Computed values

HfScB4 in P6/mmm; PET-OMAD-S (machine-learned potential); Hill-averaged shear modulus G_H 196.9 GPa; VRH Young's modulus 444.8 GPa; C11 510.1 GPa; C12 49.26 GPa; C13 86.95 GPa; C33 349.5 GPa